Y6IrO12 [R-3], +4.5% [0001] uniaxial strain, lateral dimensions fixed
functional: PBEsol
maximum spin magnetic moment on a single atom: 1.557 Bohr magnetons
energy difference ΔE with respect to the unstrained lattice: 17.77 meV/atom
tension-positive uniaxial stress: 9.077 GPa

PbFI, 2D sheet
functional: PBEsol
calculated electronic band gap: 2.27 eV

Mg2HgZn2S5 [I-4m2]
functional: PET-OMat-S+D3(BJ) (machine-learned potential)
E_form: -0.98 eV atom⁻¹

CaNS3 [R-3]
functional: r²SCAN+D3(BJ)
E_form: -0.57 eV atom⁻¹

Hf2Fe2Ir2TlGa [P-4m2]
functional: LDA
remark: doubtful: it includes the strain energy of another functional's geometry
E_form: -0.38 eV atom⁻¹

Cr3Cu [Cmmm]
functional: SevenNet-0 (machine-learned potential)
G_VRH: 43.16 GPa
Young's modulus (Voigt–Reuss–Hill average): 120.0 GPa
isotropic Poisson ratio (VRH): 0.390
longitudinal wave velocity of the polycrystalline aggregate: 5.517 km s⁻¹
isotropic aggregate VS: 2.344 km s⁻¹
θD from elastic constants: 348.5 K

Bi4SiS4 [Cc]
functional: r²SCAN
crystal density: 6.234 g/cm^3
mean nearest-neighbour (NN) spacing: 2.437 angstrom
cell length a: 14.20 angstrom
b-axis length: 11.75 angstrom
c-axis length: 6.478 angstrom
β angle of the conventional unit cell: 102.1 °

Ag6SeO6 [R-3], +1% biaxial strain in the (11-20) plane
functional: r²SCAN
c-axis length: 6.547 angstrom
crystal density: 7.614 g/cm^3
mean nearest-neighbour (NN) spacing: 1.995 angstrom
min. O–1NN distance: 1.839 angstrom
first-shell O bond distance (max.): 1.840 angstrom
strain along the (11-20) plane normal: -1.321 %

CoPtNi [P3m1]
functional: PBEsol
magnetization M: 0.92 μ_B/atom

MnCo4Ni [P2/m]
functional: r²SCAN
average distance from the Ni site to its 12 nearest neighbors: 2.526 angstrom

Pb3CdS2Se2 [R-3m]
functional: MACE-MPA-0 (machine-learned potential)
E_form: -0.53 eV atom⁻¹

GaAl4N5 [I-4], +2% uniaxial deformation along [110]
functional: GW (G0W0@r²SCAN)
calculated electronic band gap: 4.69 eV